Calculated properties

C adatom sitting over a second-layer C, with a dangling bond and three Si back-bonds, near the SiO2 interface on polar 4H-SiC faces, 0.5 Å into the amorphous SiO2 from interface 1, the Si face, (0001), of 4H-SiC against SiO2, total charge +1, reaction: among the atoms of C-H + H on an anion, a step that breaks C-H and C-H and forms C-C, Si-C and H-H | HISS (remark: one path at one site in one model; the same calculation in HSE06 missed its lab check) | energy of the initial state relative to the neutral dangling bond alone, H2 in the gas and a hole at the valence edge of 4H-SiC -4.99 eV | energy of the final state relative to the neutral dangling bond alone, H2 in the gas and a hole at the valence edge of 4H-SiC -2.83 eV